According to r2SCAN+rVV10, the reaction [CH3O]* + Ru(EtCp)2 → EtCp* + [CH3O]Ru(EtCp)* (Ru(EtCp)2 = bis(ethylcyclopentadienyl)ruthenium) at a full inhibitor layer of trimethoxy(phenyl)silane (bound by SiPh(OMe)3 → SiC8H11O2* + CH3O*; 1.1 per nm²), less one molecule per cell, on pristine (100) surface of TiN (1.78 nm² supercell) (remark: an unconfirmed saddle; its electronic state is in doubt) has a reacting Ru-O distance at the transition state of 2.79 Å, a reacting C-Ti distance at the transition state of 2.84 Å, a reacting Ru-C distance at the transition state (shortest of 5) of 2.23 Å and a reacting Ru-C distance at the transition state (longest of 5) of 2.91 Å.
At the rev-vdW-DF2 with HSE06 band edges level, O on Si's site in FeSi-type RuSi (space group P213) (with the pure elements as reservoirs) (remark: an unsure finite-size correction; not checked against measurements) shows a formation energy with Fermi level in mid gap of 1.25 eV and a most stable charge with Fermi level in mid gap of 0.00 e.
According to DFT-r2SCAN, the molecular O2 interstitial defect in low-density a-InGaZnO4 (4.75 g/cc) (at the edge of a void, where it stays an S = 1 O2 molecule at net charge 0, neither O attached to a metal atom) (remark: a learned potential made the glass; not checked against measurements, and a related check on crystals missed; one site in one model) has a transition level below conduction band (0/-1) of 0.30 eV.
At the ωB97M-V/SMD//B3LYP-D4 level, the aqueous oxidation of the Ge-H bond of GeH(GeH3)2-H (a cluster model of germanium) by H2O2 with HF (one-step oxidation mechanism, with 3 additional explicit waters, etchant as a preformed complex at 1 M) (remark: this method missed its lab check) shows a Gibbs energy of the reactant complex relative to the separated reactants (25 °C) of 23.1 kJ/mol and a Gibbs energy of the product complex relative to the separated reactants (25 °C) of -353.3 kJ/mol.
At the r2SCAN on r2SCAN+rVV10 geometries level, a surface O atom (bonded to H and Si; donating an H bond to O; 3.2 Å below the surface's top heavy atom; one of 2 alike) of amorphous SiO2 with 2.1 OSiMe3 and 2.1 OH per nm² (remark: one small patch, and a learned potential made the glass; the surface is metastable, as it has a lower form) shows a Bader charge of O (ground state) of -1.50 e, a Bader charge of O (with the core hole, counting its charge) of -0.85 e and a range of the initial-state O 1s shifts over the like atoms (highest less lowest) of 0.30 eV.
At the DFT-PBEsol level, the jump of one solute Ta atom into a neighboring Al vacancy in Al (space group Fm-3m) (2.83 Å jump with fractional vector 0, 0.5, 0.5) (remark: not checked against measurements) shows an energy barrier of 1.73 eV.
At the DFT-r2SCAN level, O vacancy with added N near the amorphous Al2O3/amorphous SiO2 interface (at a depth of 0.6 Å in amorphous Al2O3 from interface 1) (remark: one site in one model; includes a wider rearrangement of the stack; not checked against measurements) shows a binding energy (positive if bound) relative to a free N atom (Fermi level at the CBM of amorphous Al2O3) of 6.77 eV.
According to PBE0-D3(BJ)//ωB97X-D3(BJ), the gas-phase abstraction pathway from TaI5 + CH3 to TaI4 + CH3I (remark: the same calculation in ωB97M-V missed its lab check on transition metals' reaction enthalpies; strong spin-orbit coupling is left out) has a reaction enthalpy at 298 K of -53.9 kJ/mol.
According to r2SCAN with semicore states, a Zn atom (bonded to 5 O at 1.95 to 2.36 Å) in amorphous InGaZnO_x (In/Ga/Zn molar ratio 2/1/2) (defect-free, melt-quenched sample 3) (remark: such values missed their lab check; a learned potential made the glass; the sign means little, as η is near 1) has a quadrupole coupling C_Q of ⁶⁷Zn of 22.2 MHz.
At the r2SCAN ΔSCF on r2SCAN+rVV10 geometries level, a surface Co atom (bonded to 7 Si, and to C of the adsorbate; 0.7 Å below the adsorbate-free surface's top heavy atom) beside intact adsorbed CO2 on Si-terminated bare CoSi2(111) surface (outermost trilayer Si-Co-Si) (areal coverage of 0.91 per square nanometer) (remark: its lab check passed, but had no case like this; its calibration, in a metal, may not carry over) shows a core-level Co 2p3/2 binding energy (from the Fermi level, calibrated to one measured line) of 778.89 eV.
According to r2SCAN-D4//ωB97X-D3(BJ), gaseous RuCl2(OH)⁺ (triplet, cation of: dichloro(hydroxo)ruthenium) (remark: the singlet is spin-contaminated, so the true gap is probably about twice this) has an electronic energy of the singlet relative to the triplet of 0.29 eV.
According to r2SCAN+rVV10, a Mo atom (in ClMoO2; bonded to 2 O and Cl, and to Si of the surface) of the adsorbed product of the step Si-H* + MoO2Cl2 → Si-MoO2Cl* + HCl on Si(110), with one H on each top Si atom (coverage 0.80 per nm²) (remark: the product may have lower forms) has a bond length Mo-O of 1.68 Å, a bond length Mo-Cl of 2.26 Å, a bond length Mo-Si (to the surface) of 2.57 Å and a height above the adsorbate-free surface's top heavy atom of 2.4 Å.
At the transition-state theory on rev-vdW-DF2//r2SCAN+rVV10 level, the reaction O-H* + Mo(MeCp)(CO)2(NO) → O-Mo(CO)2(NO)* + MeCpH (Mo(MeCp)(CO)2(NO) = dicarbonyl(methylcyclopentadienyl)(nitrosyl)molybdenum) on Cu native-oxide surrogate, Cu2O(100) with 5.6 bridging OH per square nanometer (A = 1.43 nm², P = 10 Pa) (remark: this method missed its lab check on sticking probabilities) shows a Arrhenius activation energy of the reaction from the adsorbed state (250 °C) of 1.18 eV, a log10 of the rate constant of the reaction from the adsorbed state in s⁻¹ (250 °C) of 1.0, a log10 of the reverse rate constant in s⁻¹ (250 °C) of 10.0 and a log10 of the reaction probability per collision (250 °C) of -11.2.
According to RPBE ΔSCF on r2SCAN+rVV10 geometries, a C atom (bonded to 2 N, and to Mo of the surface) of intact adsorbed 1,3-dimethylimidazol-2-ylidene on Mo(110)-(2×1)-O (θ = 1/2, 3-fold hollow sites) (areal coverage of 0.89 per square nanometer) (remark: its lab check passed, but had no case like this) has a core-level C 1s binding energy (from the Fermi level, calibrated to one measured line) of 285.54 eV.
At the PBEsol on rescaled r2SCAN geometries level, a free-standing (110) nanofilm (thickness 0.67 nm) of W (space group Im-3m) (3-atomic-layer slab, ordered H adsorption on the top side at a coverage of 7 × 10¹⁴ atoms/cm², conduction along [1-1-1] at 300 K) (remark: not checked against measurements) shows a ballistic conductance per width (Fermi level shifted by -0.2 eV) of 11.5 G₀/nm, a ballistic conductance per width (Fermi level shifted by -0.1 eV) of 10.7 G₀/nm, a ballistic conductance per width (Fermi level shifted by +0.1 eV) of 10.9 G₀/nm and a ballistic conductance per width (Fermi level shifted by +0.2 eV) of 11.0 G₀/nm.
At the ωB97M-V//ωB97X-D3(BJ) level, the gas-phase dissociative electron attachment e⁻ + MoH(CO)3 → MoH(CO)2⁻ + CO (remark: not checked against measurements; a ground state's spin is unsure) shows a thermochemical threshold energy at 0 K of -0.15 eV.
According to r2SCAN+rVV10//rev-vdW-DF2, the cleavage of adsorbed SiI2OCH(CH2N(CH3)2)(CH3) into surface-bound 1-dimethylamino-2-propoxide and SiI2 on the nickel-terminated (100) face of delta-Ni2Si (axes chosen so that b < a < c) (dmap: 1-dimethylamino-2-propoxide) (remark: the same calculation in rev-vdW-DF2 missed its lab check; a lower path, on which other bonds change too, may exist) has an activation barrier from the adsorbed reactant of 1.43 eV.
According to transition-state theory on ωB97M-V//r2SCAN+rVV10, the reaction CHO2* + H2 → HCOOH + H* at a full inhibitor layer of HCOOH (bound by HCOOH + OH* → CHO2* + H2O; 4.5 per nm²) on a-Al2O3 with a surface OH coverage of 7.2 per nm² (A = 1.11 nm², P = 10 Pa) (remark: r2SCAN+rVV10 missed its lab check on layers' densities and losses; one patch of a glass that a learned potential made; the loss may only thin the layer; the slab has a lower form) has a log10 of the net rate per site in s⁻¹, ignoring competing reactions (150 °C) of -19.1, a log10 of the net rate per site in s⁻¹, ignoring competing reactions (250 °C) of -14.0, a log10 of the net rate per site in s⁻¹, ignoring competing reactions (350 °C) of -10.6 and a log10 of the net rate per site in s⁻¹, ignoring competing reactions (450 °C) of -8.4.
At the r2SCAN+SOC level, MgGa (space group I4_1/a) (after r2SCAN structural relaxation) shows a mean Fermi velocity of 8.39 ×10⁵ m/s.
At the ωB97M-V//ωB97X-D3(BJ) level, the reaction C2F3Br⁺(g) → C2F3(g) + Br⁺(g) (parent molecule: bromotrifluoroethylene) (remark: not checked against measurements) shows a dissociation energy at 0 K of 5.79 eV.
At the ωB97M(2)//PBE0-D3(BJ) level, the gas-phase reaction RhI3 + NH3 → RhI2(NH2) + HI (remark: not checked against measurements; a ground state's spin is unsure) shows a reaction enthalpy at 298 K of 93.4 kJ/mol.
At the DFT (LDA) level, Al-substituted polar orthorhombic ZrO2 with Al on 6.25% of cation sites and 1.56% of the O sites vacant to compensate it (film orientation (001), biaxial strain -3%, one Zr30Al2O63 SQS, switching path: uniform, via tetragonal) (remark: not checked against measurements) shows a switching barrier of 54.7 meV per formula unit, an energy of the reversed state relative to the start, with the dopants left in place of 45.7 meV per formula unit and a spontaneous polarization (half the charge switched along c) of 52.6 μC/cm².
According to scalar-relativistic MP2, the isolated neutral Ni–W diatomic system (lowest-energy state found, zero impact parameter, as a function of c.m. collision energy) (remark: not checked against measurements; less sure, as one determinant describes the pair poorly) has a distance of closest approach (at 300 eV) of 0.849 Å.
According to TASK, Rh2P (space group Fm-3m) (remark: not checked against measurements) has a Fermi surface area summed over both spins of 31.8 Å⁻², a mean Fermi velocity of 9.60 ×10⁵ m/s and a density of states at the Fermi level of 0.291 states/(eV atom).
At the DFT-r2SCAN level, 1L-GeS in the SnS-type phase (under +1% biaxial strain, relaxed from a polar initial structure) (remark: not checked against measurements) shows a 2D stress along the armchair axis (positive if tensile) of 0.31 N/m and a 2D stress along the zigzag axis (positive if tensile) of 0.66 N/m.
At the HSE06 ΔSCF on r2SCAN+rVV10 geometries level, a Cl atom (bonded to Ga) of gaseous gallium monochloride (GaCl) (isolated-molecule calculation) (remark: its lab check passed, but lacked some of these elements) shows a core-level Cl 2p3/2 binding energy (from the vacuum level, calibrated to one measured line) of 204.89 eV and a core-level Cl 2p3/2 binding-energy shift (relative to Cl bonded to H in gaseous HCl) of -2.50 eV.
According to r2SCAN-D4//PBE0-D3(BJ), the gas-phase reaction Sc(NHMe)3 → ScH(NHMe)2 + HN=CH2 (remark: not checked against measurements; the saddle lies below the separated products) has an activation enthalpy at 298 K (one step) of 128.7 kJ/mol.
According to r2SCAN ΔSCF on r2SCAN+rVV10 geometries, a C atom (bonded to 2 H, C and S) of intact adsorbed BuSH on amorphous HfO2 with 6.7 OH per nm² (coverage 0.84 per nm²) (remark: not checked against measurements; one small patch, and a learned potential made the glass) has a core-level C 1s binding-energy shift (relative to C bonded to 2 H, C and S in gaseous BuSH) of -1.07 eV, an initial-state part of the C 1s shift (relative to C bonded to 2 H, C and S in gaseous BuSH) of 0.30 eV and a final-state (screening) part of the C 1s shift (relative to C bonded to 2 H, C and S in gaseous BuSH) of -1.37 eV.
According to r2SCAN-D4/SMD//B3LYP-D4, the aqueous cleavage of the Si-O bond of Si(OPO(OH)2)(OSiH3)2-OSiH3 (a cluster model of SiO2) by F⁻ (associative pathway, 3 additional explicit waters, etchant concentration 1 mol/L) (remark: this method missed its lab check) has a Gibbs energy barrier at 25 °C (largest rise from the reactants or any minimum reached first) of 19.2 kJ/mol and a log10 of the Eyring rate per bond in s⁻¹ (25 °C, 1 mol/L of etchant) of 9.4.
According to HSE06 on r2SCAN geometries, an O atom (bonded to 2 In and 2 Zn; 2.77 Å from the defect) at an O vacancy holding one H (charge -1; as H on metal; the missing O was bonded to 3 In and 1 Zn; nearest metals In at 1.7 Å, Zn at 2.1 Å, In at 2.5 Å, In at 2.6 Å and In at 3.4 Å) in amorphous InGaZnO_x (In/Ga/Zn molar ratio 5/1/3) (remark: such values missed their lab check; a learned potential made the glass; it may ionize in a larger cell; metals trap two of the electrons, and in HSE06 such forms are almost never as stable as charge +1) has a quadrupole coupling C_Q of ¹⁷O of -3.76 MHz.
At the rev-vdW-DF2 level, h-BN (monolayer, free-standing), defect: OH_N shows a most stable charge with Fermi level in mid gap of 0.00 e.
At the LAK + Landauer transport level, the Ti-terminated rock-salt TiN(111) / CsCl-type RuAl(110) junction (listed from the bottom up, matched at 10:6 surface cells, strained by up to 1.2%, each crystal's close-packed rows turned from the last one's by 19°) (remark: the same calculation in r2SCAN missed its lab check on sharp joins of pure metals; an idealized interface) shows a specific resistance of 1.57 fΩ m², a mean electron reflection probability (incident from the lower TiN) of 67.2 %, a mean electron reflection probability (incident from the upper RuAl) of 68.3 % and a Landauer conductance per area of 0.4320 ×10¹⁵ S/m².